DFT results

Q: What does r2SCAN+rVV10 give for Rb2HgNp3S8 in R3m?
A: The formation energy is -1.5 eV per atom.

Task: estimate the DFT-r2SCAN result for Al12Mg17 in I-43m.
Answer: formation energy 0.0 eV per atom
Experiment gives Al12Mg17 (I-43m) a formation enthalpy of -110 kJ/mol (α-Mn type).

Task: estimate the DFT-r2SCAN result for BaRuAl4 in Pmma.
Answer: formation energy -0.4 eV per atom

Task: estimate the DFT-r2SCAN result for ZrHf2Sb in Cmcm.
Answer: formation energy -0.5 eV per atom

Task: estimate the DFT-r2SCAN result for IrCsTeO6 in Imma.
Answer: formation energy -1.2 eV per atom

Task: estimate the r2SCAN+U result for W2VYO8 in P2/c.
Answer: formation energy -2.6 eV per atom

Q: What does r2SCAN+rVV10 give for KH2TeCl8 in P-1?
A: The formation energy is -0.9 eV per atom.

Q: What does r2SCAN+rVV10 give for La7BiSb2N2 in I4/mmm?
A: The formation energy is -1.3 eV per atom.

Task: estimate the DFT-r2SCAN result for AgPd2Mg5 in Pbam.
Answer: formation energy -0.4 eV per atom

Task: estimate the r2SCAN+rVV10 result for C6H10N2O2 in P-1.
Answer: formation energy -0.4 eV per atom

Task: estimate the DFT-r2SCAN result for Rb3Fr2AtO6 in C2/m.
Answer: formation energy -1.2 eV per atom

Q: What does DFT-r2SCAN give for DyRhIn5 in P4/mmm?
A: The formation energy is -0.5 eV per atom.

Task: estimate the DFT-r2SCAN result for Ag3Mg2SnS6 in C2/m.
Answer: formation energy -0.7 eV per atom

Q: What does r2SCAN+U give for CaFe2O4-type Ti2NaO4?
A: The formation energy is -3.0 eV per atom.

Q: What does r2SCAN+U give for Ni2TmSbO6 in R3?
A: The formation energy is -2.1 eV per atom.

Task: estimate the r2SCAN+U result for Pu3NpK4O8 in R-3m.
Answer: formation energy -2.8 eV per atom